First-principles data

With LAK, we obtain for tetragonal Li₄NI (#129) an electron band mass of 0.34 m_0.